{"compound": "a-InGaZnO4 obtained at a quenching rate of 270 K ps⁻¹", "system": "O atom (bonded to 2 In and 2 Zn at 1.91 to 2.25 Å), defect-free quenched configuration #1", "method": "LAK on r2SCAN geometries", "remark": "such values missed their lab check; a learned potential made the glass", "¹⁷O quadrupole coupling constant (C_Q) [MHz]": 1.50}
{"compound": "Ga2O3 (amorphous)", "system": "O atom (bonded to 3 Ga; 2.16 Å from the defect) at interstitial H (charge +1; as a hydroxyl; nearest metals Ga at 2.3 Å, Ga at 2.6 Å, Ga at 2.7 Å, Ga at 2.8 Å and Ga at 2.9 Å)", "method": "DFT (r2SCAN)", "remark": "such values missed their lab check; a learned potential made the glass; includes a lasting rearrangement of the glass", "¹⁷O quadrupole coupling constant (C_Q) [MHz]": 5.14, "electric-field-gradient (EFG) asymmetry η": 0.07}
{"compound": "amorphous In-Ga-Zn oxide (In:Ga:Zn = 1:1:2)", "system": "O atom (bonded to 2 In and 2 Zn at 2.12 to 2.17 Å), defect-free, quenched sample 2", "method": "LAK on r2SCAN geometries", "remark": "such values missed their lab check; a learned potential made the glass", "¹⁷O quadrupole coupling constant (C_Q) [MHz]": 3.50}
{"compound": "amorphous 10:1:1 indium-gallium-zinc oxide", "system": "O atom (bonded to 2 In and 1 Ga; 3.23 Å from the defect) at an O vacancy (charge 0; the missing O was bonded to 2 In and 1 Ga; nearest metals Ga at 1.8 Å, In at 2.1 Å, In at 2.6 Å, In at 3.1 Å and In at 3.2 Å)", "method": "HSE06 on r2SCAN geometries", "remark": "such values missed their lab check; a learned potential made the glass; it may ionize in a larger cell", "¹⁷O quadrupole coupling constant (C_Q) [MHz]": 4.67}
{"compound": "amorphous 5:1:3 indium-gallium-zinc oxide", "system": "O atom (bonded to 4 In; 2.91 Å from the defect) at an O vacancy holding two H (charge +2; as one H on metal and a hydroxyl; the missing O was bonded to 2 In and 1 Zn; nearest metals In at 2.0 Å, In at 2.1 Å, Zn at 2.3 Å, In at 3.2 Å and Zn at 3.3 Å)", "method": "HSE06 on r2SCAN geometries", "remark": "such values missed their lab check; a learned potential made the glass", "¹⁷O quadrupole coupling constant (C_Q) [MHz]": -2.76}
{"compound": "amorphous 2:2:1 indium-gallium-zinc oxide", "system": "O atom (bonded to 2 In and 1 Ga; 3.27 Å from the defect) at interstitial H (charge +1; as a hydroxyl; nearest metals Zn at 2.5 Å, Zn at 2.6 Å, Ga at 2.7 Å, In at 2.7 Å and In at 2.9 Å)", "method": "LAK on r2SCAN geometries", "remark": "such values missed their lab check; a learned potential made the glass", "¹⁷O quadrupole coupling constant (C_Q) [MHz]": 3.81}
{"compound": "amorphous In-Ga-Zn oxide (In:Ga:Zn = 2:1:3)", "system": "O atom (bonded to 3 In and 1 Ga; to 2 In and 1 Ga without the defect; 3.35 Å from the defect) at an O vacancy (charge 0; the missing O was bonded to 1 In, 1 Ga and 2 Zn; nearest metals Zn at 1.7 Å, In at 1.7 Å, Ga at 2.0 Å, Zn at 2.4 Å and Zn at 3.5 Å)", "method": "HSE06 on r2SCAN geometries", "remark": "such values missed their lab check; a learned potential made the glass; it may ionize in a larger cell; includes a lasting rearrangement of the glass", "¹⁷O quadrupole coupling constant (C_Q) [MHz]": -2.78}
{"compound": "amorphous 5:1:6 indium-gallium-zinc oxide", "system": "O atom (bonded to 3 In and 1 Zn at 1.98 to 2.27 Å), defect-free quenched configuration #1", "method": "HSE06 on r2SCAN geometries", "remark": "such values missed their lab check; a learned potential made the glass", "¹⁷O quadrupole coupling constant (C_Q) [MHz]": 2.89}
{"compound": "amorphous In2O3", "system": "O atom (bonded to 3 In at 2.07 to 2.13 Å), defect-free, quenched sample 1", "method": "LAK on r2SCAN geometries", "remark": "such values missed their lab check; a learned potential made the glass", "¹⁷O quadrupole coupling constant (C_Q) [MHz]": 3.55}
{"compound": "amorphous 4:2:3 indium-gallium-zinc oxide", "system": "O atom (bonded to 1 Ga and 3 Zn; 3.86 Å from the defect) at an O vacancy (charge +2; the missing O was bonded to 2 In, 1 Ga and 1 Zn; nearest metals Zn at 2.0 Å, In at 2.2 Å, Ga at 2.3 Å, In at 2.6 Å and Zn at 3.1 Å)", "method": "HSE06 on r2SCAN geometries", "remark": "such values missed their lab check; a learned potential made the glass", "¹⁷O quadrupole coupling constant (C_Q) [MHz]": 2.39}
{"compound": "amorphous 2:1:1 indium-gallium-zinc oxide", "system": "O atom (bonded to 2 In, 1 Ga and 1 Zn; 2.56 Å from the defect) at an O vacancy holding one H (charge +1; as H on metal; the missing O was bonded to 2 In and 2 Zn; nearest metals Zn at 1.8 Å, Zn at 2.0 Å, In at 2.3 Å, In at 2.6 Å and Ga at 3.4 Å)", "method": "LAK on r2SCAN geometries", "remark": "such values missed their lab check; a learned potential made the glass; the sign means little, as η is near 1", "¹⁷O quadrupole coupling constant (C_Q) [MHz]": 1.47}
{"compound": "amorphous 3:1:2 indium-gallium-zinc oxide", "system": "O atom (of a hydroxyl; neighbours In at 2.27 Å (which has 6 O), In at 2.30 Å (5 O), In at 2.32 Å (6 O); H at 0.977 Å; 0.98 Å from the defect) at interstitial H (charge -1; as a hydroxyl; nearest metals In at 2.3 Å, In at 2.4 Å, In at 2.4 Å, In at 2.8 Å and In at 2.9 Å)", "method": "LAK on r2SCAN geometries", "remark": "such values missed their lab check; a learned potential made the glass; it may ionize in a larger cell; metals trap two of the electrons, and in HSE06 such forms are almost never as stable as charge +1", "¹⁷O quadrupole coupling constant (C_Q) [MHz]": -6.27, "electric-field-gradient (EFG) asymmetry η": 0.10}
{"compound": "amorphous 1:3:2 indium-gallium-zinc oxide", "system": "O atom (bonded to 1 In and 2 Ga; 3.17 Å from the defect) at interstitial H (charge -1; as H on metal; nearest metals Zn at 1.7 Å, In at 1.8 Å, Ga at 2.8 Å, In at 3.2 Å and Zn at 3.2 Å)", "method": "LAK on r2SCAN geometries", "remark": "such values missed their lab check; a learned potential made the glass; the structure isn't a minimum in HSE06; usually not the lowest form at this charge", "¹⁷O quadrupole coupling constant (C_Q) [MHz]": 5.03}
{"compound": "amorphous 3:1:1 indium-gallium-zinc oxide", "system": "O atom (bonded to 2 In and 2 Zn; 3.32 Å from the defect) at an O vacancy (charge +2; the missing O was bonded to 4 In; nearest metals In at 2.3 Å, In at 2.4 Å, In at 2.5 Å, In at 2.6 Å and In at 3.6 Å)", "method": "HSE06 on r2SCAN geometries", "remark": "such values missed their lab check; a learned potential made the glass", "¹⁷O quadrupole coupling constant (C_Q) [MHz]": -3.68}
{"compound": "amorphous 1:3:6 indium-gallium-zinc oxide", "system": "O atom (bonded to 1 In and 3 Zn at 1.90 to 2.18 Å), defect-free quenched configuration #3", "method": "HSE06 on r2SCAN geometries", "remark": "such values missed their lab check; a learned potential made the glass", "¹⁷O quadrupole coupling constant (C_Q) [MHz]": 3.12}